Relaxed structures from a DFT study of interstitial H near the interface of SiO2 on Si(111)

They can include metastable forms and reference structures, such as a clean host or a free molecule. Learned potentials proposed many of the starting structures, and made any amorphous part.

A periodic cell (H13O170Si364, charge -1), relaxed in HSE06:
547
Lattice="11.5491 13.3358 0 -11.5491 13.3358 0 -0.2515 0.7446 30.4363" pbc="T T T"
Si -2.006 3.618 0.564
Si -2.006 16.956 0.564
Si -0.107 0.281 0.706
Si 0.026 6.902 0.738
Si 3.755 6.932 0.742
Si -5.949 10.338 0.694
Si -1.967 10.259 0.678
Si 1.846 10.281 0.734
Si 5.6 10.336 0.697
Si -3.943 13.545 0.66
Si 7.606 13.543 0.663
Si -0.109 13.619 0.704
Si 0.023 20.237 0.742
Si 3.753 20.267 0.742
Si -1.967 23.595 0.683
Si 1.847 23.615 0.738
Si 1.956 3.455 0.759
Si -7.772 13.73 0.801
Si 3.777 13.73 0.8
Si 1.954 16.792 0.758
Si -5.874 16.936 0.84
Si 5.674 16.935 0.841
Si -3.933 6.856 0.859
Si -3.932 20.191 0.861
Si -3.962 9.171 1.358
Si 7.587 9.171 1.361
Si -3.9 15.802 1.411
Si 7.649 15.801 1.411
Si -0.089 2.506 1.451
Si 1.896 5.723 1.492
Si -1.938 5.803 1.488
Si -0.06 9.139 1.497
Si -7.796 9.154 1.524
Si 3.748 9.155 1.523
Si -9.699 12.522 1.454
Si -5.876 12.526 1.515
Si -2.009 12.472 1.475
Si 1.849 12.523 1.452
Si 5.672 12.525 1.515
Si 9.541 12.474 1.482
Si -0.09 15.843 1.451
Si -1.939 19.138 1.496
Si 1.895 19.059 1.494
Si -0.06 22.474 1.502
Si -5.887 19.156 1.592
Si 5.661 19.155 1.59
Si -7.728 15.84 1.77
Si 3.819 15.84 1.77
Si -0.079 2.493 3.828
Si -1.965 5.8 3.844
Si -0.074 9.141 3.846
Si -3.936 9.158 3.759
Si 7.613 9.157 3.762
Si -9.704 12.498 3.825
Si -2.004 12.478 3.829
Si 1.845 12.5 3.823
Si 9.545 12.478 3.837
Si -3.901 15.81 3.798
Si -0.083 15.832 3.828
Si 7.645 15.807 3.798
Si 1.872 5.775 3.855
Si -7.775 9.152 3.867
Si 3.77 9.153 3.866
Si -5.86 12.499 3.867
Si 5.689 12.497 3.868
Si -1.965 19.137 3.853
Si 1.867 19.113 3.858
Si -5.864 19.16 3.922
Si 5.681 19.157 3.92
Si -0.075 22.474 3.851
Si -7.758 15.825 4.057
Si 3.788 15.824 4.057
Si -3.909 4.698 4.604
Si -2.016 8.04 4.596
Si 1.849 8.016 4.616
Si -5.837 8.059 4.636
Si 5.705 8.063 4.637
Si -7.787 11.383 4.639
Si -3.929 11.363 4.607
Si -0.074 11.373 4.612
Si 3.759 11.383 4.639
Si 7.619 11.362 4.611
Si -1.993 14.697 4.614
Si 9.556 14.703 4.619
Si -3.91 18.033 4.616
Si -2.016 21.379 4.609
Si 1.855 21.355 4.617
Si -0.073 24.707 4.616
Si -0.059 4.696 4.652
Si 3.78 4.723 4.735
Si -9.723 14.7 4.669
Si -5.803 14.703 4.681
Si 1.821 14.701 4.669
Si 5.742 14.702 4.681
Si -0.059 18.031 4.665
Si 3.775 18.058 4.735
Si -3.911 4.706 6.964
Si -0.065 4.702 7
Si -2.007 8.039 6.968
Si 1.854 8.025 6.969
Si 5.722 8.047 6.988
Si -5.84 8.051 6.991
Si -7.784 11.377 6.999
Si -3.923 11.361 6.969
Si -0.077 11.372 6.97
Si 3.769 11.377 6.999
Si 7.626 11.36 6.973
Si -9.717 14.696 7.024
Si -5.82 14.698 7.024
Si -1.997 14.71 6.97
Si 1.828 14.697 7.024
Si 5.725 14.698 7.023
Si 9.551 14.702 6.98
Si -3.907 18.044 6.977
Si -0.07 18.04 7.014
Si -2.007 21.372 6.981
Si 1.842 21.356 6.966
Si -0.078 24.706 6.974
Si 3.78 4.716 7.06
Si 3.777 18.051 7.06
Si 1.839 23.579 7.749
Si -0.091 0.245 7.791
Si -1.997 3.593 7.755
Si 1.85 3.59 7.793
Si -3.923 6.927 7.771
Si -0.074 6.933 7.758
Si 3.786 6.948 7.775
Si 1.838 10.247 7.75
Si -5.848 10.27 7.773
Si -1.996 10.26 7.764
Si 5.699 10.267 7.772
Si -7.768 13.6 7.788
Si -3.902 13.575 7.771
Si -0.098 13.581 7.786
Si 3.775 13.6 7.788
Si 7.641 13.575 7.776
Si -5.822 16.932 7.766
Si -1.998 16.931 7.769
Si 1.845 16.926 7.792
Si 5.724 16.932 7.766
Si -3.913 20.257 7.794
Si -0.082 20.264 7.778
Si 3.779 20.283 7.776
Si -1.997 23.594 7.766
H -2.01 19.175 8.827
Si -1.997 3.599 10.103
Si 1.852 3.592 10.137
Si -3.922 6.931 10.136
Si -0.067 6.933 10.117
Si 3.77 6.929 10.12
Si 1.833 10.237 10.104
Si -5.85 10.264 10.13
Si -1.995 10.264 10.13
Si 5.699 10.281 10.128
Si -3.924 13.566 10.121
Si -0.092 13.57 10.143
Si 7.633 13.575 10.125
Si 11.45 13.578 10.147
Si -5.81 16.936 10.11
Si -1.997 16.868 10.105
Si 1.843 16.933 10.139
Si 5.73 16.929 10.109
Si -3.989 20.303 10.147
Si 0 20.303 10.127
Si 3.792 20.264 10.121
Si -1.995 23.592 10.134
Si 1.833 23.588 10.104
Si -7.769 13.606 10.153
Si 3.773 13.606 10.153
Si -1.987 19.166 10.547
Si -0.087 2.48 10.886
Si -1.985 5.826 10.884
Si 1.856 5.817 10.909
Si -0.088 9.14 10.942
Si -7.785 9.152 10.876
Si -3.915 9.162 10.913
Si 3.769 9.153 10.875
Si 7.618 9.18 10.93
Si -9.705 12.465 10.881
Si -5.845 12.477 10.931
Si 1.841 12.451 10.88
Si 5.702 12.492 10.932
Si -3.907 15.779 10.896
Si -0.083 15.796 10.898
Si 7.647 15.798 10.885
Si -7.74 15.856 10.888
Si 3.795 15.856 10.889
Si -5.878 19.146 10.924
Si 5.702 19.141 10.908
Si 1.886 19.156 10.926
Si -2.021 12.475 10.958
Si 9.529 12.468 10.961
Si -0.073 22.491 10.958
Si -1.962 19.179 13.055
Si -0.082 2.484 13.226
Si -1.968 5.831 13.23
Si 3.763 9.152 13.213
Si -9.722 12.442 13.226
Si 1.829 12.445 13.224
Si -3.89 15.808 13.239
Si -0.079 15.831 13.234
Si 7.661 15.796 13.232
Si -7.731 15.878 13.234
Si 3.816 15.878 13.235
Si 3.757 22.488 13.214
Si 1.878 5.815 13.269
Si -0.101 9.132 13.319
Si -3.912 9.167 13.273
Si -5.846 12.489 13.295
Si -2.047 12.489 13.33
Si 5.705 12.486 13.297
Si 9.502 12.483 13.334
Si -5.854 19.124 13.276
Si 1.871 19.145 13.28
Si 5.685 19.129 13.267
Si -3.903 22.501 13.285
Si -0.11 22.466 13.329
Si -9.661 14.706 13.834
Si 1.885 14.709 13.837
Si -3.886 4.695 13.928
Si -5.856 8.043 13.939
Si 5.698 8.042 13.937
Si -3.844 18.057 13.899
Si -0.052 4.702 14.017
Si 1.867 8.035 14.045
Si -7.782 11.358 14.017
Si 3.766 11.357 14.017
Si -5.829 14.742 14.022
Si 5.716 14.738 14.019
Si -0.093 18.063 13.989
Si 1.863 21.368 14.045
Si -2.038 8.013 14.127
Si -0.12 11.373 14.061
Si -1.976 14.727 14.106
Si 9.573 14.721 14.109
Si -2.037 21.305 14.102
Si -0.12 24.705 14.068
Si -3.96 11.356 14.177
Si 7.589 11.353 14.184
Si -7.776 18.064 14.181
Si 3.767 18.064 14.183
Si -9.622 14.682 16.116
Si 1.93 14.682 16.117
Si -3.855 18.001 16.216
Si 7.688 17.994 16.241
Si -5.862 8.041 16.254
Si 5.691 8.041 16.252
Si -0.027 18.049 16.338
Si -0.021 4.711 16.363
Si 1.878 8.037 16.397
Si -7.816 11.344 16.362
Si 3.735 11.344 16.362
Si -0.179 11.366 16.419
Si 5.715 14.748 16.363
Si -5.836 14.75 16.363
Si 1.874 21.373 16.398
Si -0.18 24.7 16.424
Si -2.077 7.949 16.523
Si -1.946 14.749 16.497
Si 9.604 14.744 16.499
Si -2.076 21.283 16.502
Si -4.008 11.335 16.595
Si 7.542 11.334 16.6
Si -7.779 18.071 16.623
Si 3.768 18.07 16.624
Si -7.751 13.585 17.021
Si 3.799 13.583 17.023
Si 1.817 3.452 17.145
Si -4.103 6.791 17.147
Si 1.763 10.276 17.086
Si -11.48 13.624 17.056
Si 0.068 13.628 17.053
Si 1.806 16.792 17.137
Si -5.742 16.986 17.14
Si -4.096 20.127 17.14
Si 1.763 23.611 17.088
Si -1.934 3.68 17.227
Si -0.041 6.927 17.161
Si -3.937 13.646 17.161
Si 7.611 13.643 17.165
Si -1.935 17.024 17.218
Si 5.796 16.98 17.151
Si -0.046 20.26 17.155
Si 3.854 7.055 17.297
Si -5.995 10.156 17.263
Si -2.065 10.171 17.299
Si 5.556 10.154 17.264
Si 3.849 20.39 17.298
Si -2.066 23.498 17.297
H -7.811 13.616 18.5
H 3.748 13.614 18.502
O -11.003 13.798 18.636
O 0.546 13.797 18.634
O 1.525 2.998 18.723
O -4.641 6.47 18.699
O 1.647 10.306 18.718
O 1.517 16.336 18.718
O -5.405 17.221 18.749
O -4.635 19.808 18.694
O 1.652 23.646 18.721
O -4.116 13.857 18.788
O 7.435 13.862 18.791
O 6.138 17.218 18.759
O -1.82 3.913 18.866
O 4.137 7.449 18.902
O -6.301 9.851 18.878
O 5.246 9.852 18.879
O -2.014 9.969 18.949
O -1.82 17.254 18.859
O 4.138 20.784 18.901
O -2.015 23.297 18.947
Si 0.174 6.822 19.489
Si -10.348 14.971 19.538
Si 1.199 14.973 19.534
Si 0.174 20.159 19.482
Si -4.982 18.516 19.634
Si 6.562 18.514 19.641
Si -7.006 8.73 19.843
Si 4.542 8.732 19.844
H 1.219 5.844 19.866
H 1.219 19.181 19.859
O -1.283 6.27 20.039
O -1.281 19.608 20.039
O 0.61 8.283 20.102
Si 1.619 9.561 20.14
O -3.575 11.684 20.115
O 7.977 11.683 20.109
O 0.613 21.619 20.097
Si 1.62 22.896 20.14
Si -2.025 4.824 20.199
Si -3.519 13.291 20.158
Si 8.031 13.289 20.159
Si -2.023 18.162 20.194
O -2.006 13.795 20.346
O 9.543 13.796 20.349
O -9.004 14.437 20.259
O 2.545 14.443 20.255
Si -2.649 10.389 20.372
O -3.614 18.255 20.449
Si -2.648 23.722 20.369
O -3.616 4.918 20.451
O 3.146 9.197 20.514
O 3.148 22.532 20.514
O 0.137 1.902 20.718
O 0.137 15.238 20.716
O -6.227 18.713 20.667
O 5.317 18.712 20.673
O -3.56 9.245 21.048
O -3.561 22.582 21.05
O -6.013 8.495 21.126
O 5.534 8.498 21.127
O 1.119 10.645 21.218
O 1.12 23.977 21.22
O -1.492 10.716 21.428
O -4.348 13.831 21.398
O 7.2 13.824 21.399
Si -0.902 14.229 21.431
Si 10.648 14.228 21.433
O -1.491 24.053 21.425
O -1.422 4.152 21.519
O -6.785 14.73 21.549
O 4.764 14.729 21.548
O -1.419 17.488 21.513
Si -8.382 14.804 21.693
Si 3.167 14.805 21.69
O -0.151 12.897 21.936
O -0.148 26.231 21.936
Si -4.833 9.154 22.043
Si 6.716 9.156 22.044
Si -0.115 11.286 22.014
Si -0.114 24.62 22.014
O -8.834 16.298 22.132
O 2.716 16.299 22.131
Si -6.352 18.843 22.274
Si 5.193 18.843 22.28
Si -5.519 14.217 22.393
Si 6.029 14.216 22.393
O 1.401 6.826 22.59
O -5.238 10.612 22.615
O 6.312 10.615 22.615
O -1.52 15.114 22.646
O 10.031 15.112 22.649
O 1.398 20.159 22.591
O -4.908 6.083 22.681
O -4.907 19.42 22.68
O 3.949 6.437 22.762
O -8.904 13.779 22.841
O 2.643 13.78 22.837
O 3.947 19.773 22.766
Si -1.117 3.343 22.865
Si -1.117 16.681 22.861
H 0.621 7.238 22.96
H 0.612 20.562 22.959
O -6.425 17.436 23.067
O 5.121 17.437 23.074
O 0.423 3.445 23.242
O 0.423 16.78 23.241
O -5.963 12.969 23.283
O 5.586 12.972 23.288
O -4.431 8.392 23.436
O -4.959 15.335 23.397
O 6.592 15.337 23.392
O -4.434 21.73 23.437
Si 1.986 3.391 23.518
O 0.015 10.833 23.546
Si 1.985 16.726 23.517
O 0.012 24.168 23.546
Si 2.56 6.342 23.611
Si 2.557 19.676 23.614
Si -5.507 11.562 23.886
Si 6.043 11.563 23.888
Si -4.516 6.885 24.009
Si -4.517 20.222 24.008
O -1.862 4.004 24.121
O 2.45 4.808 24.069
Si -5.561 16.612 24.149
O -1.863 17.343 24.116
O 2.449 18.142 24.071
Si 5.988 16.609 24.151
Si -9.281 14.042 24.401
Si 2.268 14.041 24.398
O -3.121 6.318 24.632
O 2.339 15.629 24.649
O -3.122 19.655 24.632
O -10.796 13.595 24.674
O 0.754 13.593 24.672
O -9.21 15.631 24.65
O -6.731 11.054 24.8
O 4.819 11.053 24.801
O -4.329 17.393 24.807
O 7.22 17.392 24.808
O -4.219 11.753 24.863
O 7.331 11.752 24.866
H -1.689 13.102 24.892
H 9.859 13.104 24.894
O 2.373 7.144 25.015
Si 0.72 10.578 24.961
O 2.3 10.877 24.954
O 2.37 20.479 25.017
Si 0.719 23.915 24.961
O 2.298 24.215 24.953
Si -2.905 4.753 25.066
Si -2.905 18.09 25.064
O -5.74 19.964 25.059
O 5.809 19.965 25.059
O 0.585 9.017 25.297
O -8.242 13.248 25.347
O 3.307 13.247 25.343
O 0.585 22.354 25.299
O -6.534 16.202 25.37
O 5.019 16.194 25.372
Si -8.003 11.665 25.582
Si 3.546 11.665 25.583
Si -0.433 13.061 25.636
Si -0.434 26.398 25.638
O 0.008 11.544 26.041
O 0.007 24.881 26.041
Si 1.47 7.932 26.097
Si 1.468 21.269 26.1
Si -4.015 11.976 26.457
Si 7.534 11.976 26.46
O -2.453 4.64 26.614
O -2.452 17.976 26.612
Si -5.813 19.612 26.643
Si 5.736 19.611 26.642
O -2.615 11.298 26.907
O 8.934 11.3 26.912
O -4.037 13.539 26.851
O 7.51 13.54 26.852
Si -6.462 16.597 26.935
Si 5.088 16.594 26.936
O 0.341 7.13 26.964
O -0.57 13.962 26.956
O 10.979 13.962 26.959
O 5.792 18.05 27.034
O -5.755 18.051 27.037
O 0.341 20.469 26.967
O -4.507 7.026 27.174
O 2.465 8.583 27.195
O -7.787 11.453 27.174
O 3.762 11.455 27.174
O -4.509 20.366 27.175
O 2.467 21.92 27.195
O 4.366 6.809 27.272
O -5.19 11.252 27.263
O 6.359 11.253 27.266
O 4.367 20.145 27.273
O -7.912 16.659 27.614
O 3.637 16.658 27.613
O -5.628 15.47 27.719
O 5.922 15.471 27.725
O -0.613 3.146 27.805
O -0.921 9.37 27.794
O -3.062 15.744 27.806
O 8.488 15.742 27.806
O -0.614 16.482 27.803
O -0.922 22.709 27.799
Si -2.125 3.703 27.896
O -9.975 15.116 27.938
O 1.574 15.117 27.937
Si -2.126 17.04 27.895
Si 3.757 8.084 28.03
O -6.67 9.235 28.033
O 4.878 9.236 28.031
Si -6.537 10.839 28.006
Si 5.011 10.839 28.008
Si -4.247 14.689 27.965
Si 7.302 14.688 27.968
Si 3.758 21.42 28.031
Si -0.022 1.658 28.055
O -2.078 7.049 28.098
Si -0.641 7.786 28.081
Si -2.239 10.27 28.095
Si -0.023 14.994 28.053
O -2.079 20.388 28.096
Si -0.643 21.124 28.084
Si -2.24 23.608 28.1
Si -3.573 7.626 28.306
O -3.477 9.235 28.253
Si -3.574 20.964 28.308
O -3.478 22.573 28.257
Si -8.855 15.975 28.718
Si 2.694 15.975 28.718
O -2.323 4.419 29.339
O -2.323 17.757 29.337
O -0.451 1.082 29.499
O 0.008 7.618 29.541
O 3.385 7.682 29.535
O -2.076 11.092 29.469
O -6.478 11.356 29.523
O 5.069 11.354 29.525
O -4.24 14.083 29.457
O 7.312 14.082 29.459
O -0.452 14.417 29.496
O 0.004 20.954 29.544
O 3.385 21.018 29.535
O -2.077 24.432 29.473
O 1.992 3.816 29.601
O -8.036 14.915 29.638
O 3.513 14.915 29.638
O 1.992 17.153 29.6
O -4.26 7.225 29.692
H 1.605 10.99 29.679
O -4.258 20.562 29.694
H 1.61 24.323 29.683
H -6.287 17.694 29.796
H 5.264 17.693 29.797
